Simulation summary

compound; symmetry; system; method; remark; result
an isolated pair of neutral F and Br atoms; -; lowest electronic state found, head-on collision, by centre-of-mass energy; scalar-relativistic LDA; not checked against measurements; "minimum interatomic separation R_min in a collision at 1000 eV 0.4288 Å; minimum interatomic separation R_min in a collision at 3000 eV 0.2802 Å"
atomic Cl adsorbed on fluorinated anatase TiO2(101), with 5.2 terminal F and 5.2 bridging F per nm²; -; coverage 0.86 per nm²; RPBE-D3//r2SCAN+rVV10; not checked against measurements; "adsorbate binding energy E_b (more negative = stronger binding) -0.14 eV; energy of adsorption from half an isolated Cl2 molecule 1.15 eV"
ZrO2 in non-crystalline form; -; reaction Zr-O + HCl → Zr-Cl + H-O of one molecule with one Zr-O bond, at one 1.94 Å bond selected for low transition-state and product energies, attacked Zr coordinated by 6 O, leaving O by 2 Zr, Zr–O–Zr angle 150°; r2SCAN+rVV10; "this method missed its lab check on reaction energies; a learned potential made the glass; other bonds change too; the search is unsure in glasses with a metal; the molecule falls apart with no barrier; includes a lasting rearrangement of the glass"; "free energy change of the reaction at 25 °C with every gaseous species at 1 bar -0.13 eV; free energy change of the reaction at 400 °C with every gaseous species at 1 bar 0.49 eV; free energy change of the reaction at 900 °C with every gaseous species at 1 bar 1.28 eV"
the gas-phase dissociation RhCp(PH3)⁺ → RhCp⁺ + PH3; -; -; ωB97M-V//ωB97X-D3(BJ); not checked against measurements; dissociation energy at 0 K 1.85 eV
amorphous ternary oxide containing indium and gallium in a mole ratio of 1 to 1; -; O atom (bonded to 1 In and 2 Ga at 1.93 to 2.18 Å), pristine, quenched model 1; r²SCAN; "such values missed their lab check; a learned potential made the glass"; "¹⁷O C_Q 4.86 MHz; electric field gradient asymmetry parameter 0.45"
α-quartz SiO2; P3221; F on O's site next to Ge on Si's site, charge 0, spin 1/2, about C1 symmetry, nucleus: Si with 4 O at 1.61 to 1.62 Å, 2.98 Å from the atom with the most spin; HSE; the isotropic part lacks core polarization; "smallest-magnitude principal value of the ²⁹Si hyperfine tensor 3.81 MHz; ²⁹Si A-tensor principal component of second-largest magnitude 4.26 MHz; silicon-29 hyperfine interaction along the principal axis of strongest coupling 5.35 MHz"
subsurface interstitial F under the Al/Sc-terminated Al3Sc(111) surface; -; the most weakly bound atom of an adsorbed layer of 10.3 F atoms/nm² (9 per cell), with the others left on the surface, most stable site up to 2.15 Å deep; rev-vdW-DF2; "this method missed its lab check on pure metals; reference state: metastable, as a structure with a displaced host atom lies lower"; energy with respect to surface-adsorbed F 1.24 eV
hydroxylated rutile SnO2(110), with 4.7 terminal OH and 4.7 bridging OH per nm²; -; reaction O-H* + HfCl4 → O-HfCl3* + HCl (first ligand exchange), 1.29 nm² cell; r2SCAN+rVV10; "not checked against measurements; sensitive to the slab's thickness"; "reaction energy ΔE, separated reactants → separated products -0.77 eV; reaction energy ΔE, separated reactants → adsorbed products (before desorption) -1.18 eV; energy needed to release the adsorbed product into the gas phase 0.42 eV"